Calculated properties

- (W_Ga + F) near the a-SiO₂/a-InGaZnO₄ interface (model 2), 2.5 Å into the a-InGaZnO₄ from interface 1: r²SCAN (remark: one site in one model; includes a wider rearrangement of the stack; not checked against measurements) binding energy (positive if bound) relative to interstitial F 7.0 Å into the amorphous InGaZnO₄, Fermi level at the VBM of amorphous InGaZnO₄ 0.48 eV, binding energy (positive if bound) relative to interstitial F 7.0 Å into the amorphous InGaZnO₄, Fermi level at mid-gap of amorphous InGaZnO₄ 1.02 eV, E_b(F) referenced to F interstitial 7.0 Å inside a-InGaZnO₄, bound > 0, E_F = E_C of a-InGaZnO₄ 1.02 eV